First-principles data

Al1 In6 N6 Sb1 in R3m, rhombohedral by DFT (PBEsol) (remark: without LO-TO splitting) → highest-frequency Γ mode without LO–TO splitting 734 1/cm
Al1 Au1 Ta2 in I4/mmm, tetragonal by DFT (PBEsol) (remark: without LO-TO splitting) → highest-frequency Γ mode without LO–TO splitting 312 1/cm